{"compound": "Sc2Se3 (0 1 0)", "space_group": "Fddd, no. 70", "system": "5.4 Å film", "method": "hybrid DFT (HSE06)", "mean distance to the nearest neighbour [Å]": 2.598, "distance between the film's outermost nuclei [Å]": 3.321, "shortest distance between two atoms [Å]": 2.579}
{"compound": "CaPt3Al2", "space_group": "P6/mmm, no. 191", "method": "hybrid DFT (HSE06)", "calculated band gap [eV]": 0.0}